First-principles data

Y-doped tetragonal (P42/nmc) ZrO₂ with Y on 12.5% of cation sites and compensating vacancies on 3.12% of O sites, -2% biaxial strain relative to the polar phase's (111) plane, lowest-energy orientation for this phase, one Zr₂₈Y₄O₆₂ SQS cell / r2SCAN (remark: the same calculation in r2SCAN+rVV10 missed its lab check) / energy relative to the antipolar Pbca film: -41.1 meV per formula unit